DFT results

r2SCAN gives Hf3 N2 O3 (0 2 3) (space group Cmcm, orthorhombic) an E_surf of 1.29 J/m^2.

r²SCAN+rVV10 predicts that In5 Pb1 Sb3 Te1 (space group P1, triclinic) (remark: without scattering by electrons; metallic, and in good metals electrons carry most of the heat; the lattice part leaves out scattering by electrons, so may be too high) has a κL along a at 300 K (BTE, r2SCAN) of 3.01 W/(m K), a κL along b at 300 K (r2SCAN, phonon BTE) of 2.95 W/(m K), a lattice thermal conductivity along [001] at 300 K obtained by solving the BTE with r2SCAN force constants of 3.03 W/(m K), an average lattice thermal conductivity κL at 300 K without isotope scattering (Boltzmann transport equation, r2SCAN) of 3.02 W/(m K) and a maximum directional lattice thermal conductivity at 300 K from the Boltzmann transport equation with r2SCAN of 3.10 W/(m K).

HSE06 with spin-orbit coupling gives Ba4 Hf3 O10 (space group I4/mmm, tetragonal) a theoretical Eg of 5.16 eV.

PBEsol+U+V predicts that mcbirneyite (Cu3V2O8) (element: Cu) has a mean linear-response U of 9.51 eV, a mean extended Hubbard parameter V for metal–ligand pairs (linear response) of 1.17 eV and a d-orbital contribution to the valence band maximum from PBEsol+U+V of 12 %.

r2SCAN predicts that chalcopyrite AuInTe2 has a theoretical Eg of 0.00 eV.

r²SCAN, of the electrons alone, at long wavelengths gives Cu4 Hf1 Te4 (space group P-43m, cubic) a double refraction of 0.000 and a refractive index n of 3.070.

r2SCAN gives Al1 Ga5 Ti4 (space group P4/m, tetragonal) a transport spin polarisation Pt (negative for minority spin) of 0.00 %, a lowest intraband plasma frequency over all polarization directions of 2.85 eV, a largest plasma energy ħω_p along any direction of 3.78 eV, a resistivity–mean free path product of 16.2 10⁻¹⁶ Ω m², a minimum ρλ over the transport axes of 14.9 10⁻¹⁶ Ω m² and a ρλ along the worst axis of 19.7 10⁻¹⁶ Ω m².

HSE06 predicts that La2SnSe (space group I41/amd) has a thermal-conductivity-weighted median phonon mean free path at 300 K from HSE06 BTE calculations of 42.5 nm and a 4ph share of the total scattering rate of heat-carrying phonons at 300 K (HSE06 phonon BTE) of 15.3 %.

r2SCAN gives columbite-type MgV2O6 a B0 of 149 GPa.

r2SCAN predicts that Cs1 La2 Nb1 O10 Ti2 (space group P4mm, tetragonal) has a cell volume per atom of 14.5 Å^3/atom.

Eliashberg theory (on r²SCAN's linear response, with PBEsol's spin-orbit correction) gives In4 S2 Te3 (space group C2/m, monoclinic) an electronic heat capacity coefficient calculated with r2SCAN, after any correction for spin-orbit interaction of 6.94 mJ/(mol K²), an anisotropic Eliashberg Tc (r2SCAN, with any spin-orbit correction) of 0.6 K, an electron-phonon interaction constant λ of 0.48, a Tc (isotropic Migdal–Eliashberg) of 0.5 K, a London magnetic penetration depth of the defect-free crystal (r2SCAN plus any SOC correction) of 70 nm and a ξ_clean (r²SCAN, incl. spin-orbit coupling correction, if any) of 1301 nm.

HSE06 predicts that Ba1 F1 Na1 Te1 (space group P4/nmm, tetragonal) has a theoretical Eg of 3.55 eV.

r2SCAN gives Au5 Pt4 (4 1 1) (space group I4/mmm, tetragonal) an E_surf of 1.31 J/m^2.

PBEsol gives Ca1 Ge2 Ni2 (1 0 5) (space group I4/mmm, tetragonal) (spin polarization neglected) an E_surf of 1.23 J/m^2.

r2SCAN gives B6 Mg1 O18 Sr6 Zr1 (3-2-12) (space group R-3, rhombohedral) an ionisation energy of 5.89 eV.

B3LYP gives Al1 K1 Te2 (space group I4/mcm, tetragonal) a cell volume per atom of 35.4 Å^3/atom.